Calculated properties

Task: estimate the harmonic transition-state theory on rev-vdW-DF2 result for Si$_{2}$H$_{6}$(ads) → SiH$_{3}$SiH$_{2}$(ads) + H(ads) on acetylacetonate-covered Rh(111) (1.9 ligands/nm²) (1.57 nm² cell, acac: acetylacetonate) (remark: this method missed its lab check on clean surfaces' barriers; any barrier to entering the layer is left out; the saddle is mainly another motion than the bond's breaking).
Answer: log₁₀ of the reaction probability per gas-surface collision at 300 °C, without blocking by the layer -6.0